{"compound": "elementary step CH2OH* + * → CHOH* + H* on Ir(111)", "method": "optB88-vdW//rev-vdW-DF2", "remark": "not checked against measurements", "reaction energy (each species adsorbed separately) [eV]": -0.29}
{"compound": "titanium nitride", "space_group": "Fm-3m", "system": "Ni diffusion by exchange with a vacancy, substituting for N, as a complex with a vacant N site", "method": "optB86b-vdW on r2SCAN geometries", "remark": "the same calculation in r2SCAN missed its lab check", "activation energy of diffusion at a fixed vacancy concentration [eV]": 2.75}
{"compound": "amorphous InGaZnO4 of low density (5.53 g/cm³)", "system": "O atom (bonded to 2 In, 1 Ga and 1 Zn at 1.88 to 2.41 Å), defect-free, quenched sample 3", "method": "HSE06 on r2SCAN geometries", "remark": "such values missed their lab check; a learned potential made the glass", "quadrupole coupling C_Q of ¹⁷O [MHz]": 3.05}
{"compound": "amorphous Si3N4 with 4.3 NH2 and 4.3 NH per nm²", "system": "(cyclopentadienyl)trimethoxohafnium adsorbed, 1.16 nm² cell, gas at 10 Pa", "method": "transition-state theory on HSE06-D3(BJ)//r2SCAN+rVV10", "remark": "not checked against measurements; one patch of a glass that a learned potential made; the slab has a lower form", "log10 of the equilibrium fractional coverage by the intact molecule, ignoring reactions (250 °C)": -6.7}